N12 predicts that a neutral H vacancy in LiBaOH (P4/nmm) (32-atom cell) has a calculated largest spacing between adjacent energy levels near the Fermi level of 2.021 eV and a calculated HOMO-LUMO energy gap ΔEHL of 0.146 eV.